Computed values

Experimentally, CuInTe2 (I-42d) has a formation enthalpy of -107.1 kJ/mol. HSE06 hybrid DFT predicts that CuInTe2 (I-42d) has an enthalpy of formation of -0.4 eV per atom.
r2SCAN meta-GGA predicts that LuB3O6 (Cc) has an ε_∞ of 2.97, a min ω_opt(Γ) of 75 cm-1 and a highest phonon frequency at Γ with the non-analytical term correction of 1581 cm-1.
r2SCAN+U predicts that CsTlCu2O2 (Pmn2_1) has a calculated E_g^dir of 1.47 eV and a calculated SOC-corrected band gap of 1.30 eV.
r2SCAN, for the best-conducting or the mean polarisation gives Ti2N2F (I4/mmm) (remark: above a zero of ε1 at 1.83 eV that is too damped to count) a lowest plasmon energy for the most conductive or the average polarisation of 12.17 eV.
r2SCAN meta-GGA gives LaPtSb3 (Pbcm) a ρ of 8.77 g/cm^3, a cohesive energy per atom of 4.29 eV per atom and an electronic density of states at the Fermi level N(E_F) of 0.283 per eV per atom.
r2SCAN meta-GGA gives YRh(BO3)2 (R-3) a ρ of 4.93 g/cm^3, a formation energy with respect to competing phases of 32 meV/atom and a cohesive energy per atom of 6.43 eV per atom.
Boltzmann equation in PET-MAD, on a structure that the potential relaxed and DFT didn't predicts that HgAl2GeSb4 (I-42m) (temperature: 300, grain: 50) has an average lattice thermal conductivity at 300 K for a grain size of 50 nm (BTE, machine-learning potential) of 1.96 W m⁻¹ K⁻¹.
r2SCAN+rVV10 predicts that CsAgSe (Cmcm) has a V/N of 35 Å3/atom.
r2SCAN meta-GGA gives Mn5Ti4O18 (P-1) an enthalpy of formation of -2.6 eV per atom.
r2SCAN+U predicts that TiNbO4 (P-1) has an enthalpy of formation of -3.1 eV per atom.
r2SCAN+U predicts that NiGe2O5 (R3) has a magnetic moment per atom of 0.0 μB/atom.
r2SCAN meta-GGA gives Cu6TiWTe8 (F-43m) an enthalpy of formation of -0.3 eV per atom.
r2SCAN meta-GGA gives InRhO3 (R-3) a bulk modulus B of 200 GPa.
When GeO2 (amorphous, glass) is measured, the density is 3.65 g/cm³. When GeO2 (tetragonal, P42/mnm) is measured, the cohesive energy is 4.9919 eV per atom (0 K). r2SCAN meta-GGA predicts that GeO2 (C2/c) has a ρ of 4.41 g/cm^3 and a cohesive energy per atom of 4.92 eV per atom.
r2SCAN+U predicts that LiIn2MoF6 (Fm-3m) has a V/N of 15 Å3/atom.
HSE06 hybrid DFT predicts that Sc2PdB3C3Bi (R3) has a calculated E_gap of 0.3 eV.
r2SCAN, from the Fermi surface gives HfZr2Pd (P4mm) an average plasma frequency of 3.86 eV.
perturbation theory (r2SCAN) predicts that Mg4HgCd2ZnSb16 (I222) (temperature: 600, bands: hse06, carriers: holes, doping: 19) has a high-frequency dielectric constant ε_∞ used in the AMSET calculation of 16.4.
r2SCAN meta-GGA predicts that a (0001)-oriented surface of zinc orthovanadate (R-3m) has a surface energy γ of 0.7 J/m².
r2SCAN meta-GGA predicts that CaPt3O7 (R-3) has a V/N of 14 Å3/atom.
HSE06 hybrid DFT gives Pr2TaNbO8 (C2) a V/N of 14 Å3/atom.
DFT (PBEsol) gives TcRuSi (I4mm) a bulk modulus B of 296 GPa.
r2SCAN meta-GGA gives Al4B9 (R-3m) a shear modulus G of 124 GPa and a modulus of elasticity of 307 GPa.
G0W0 with spin-orbit coupling gives MgBe3Te4 (I-42m) a calculated E_gap of 3.1 eV.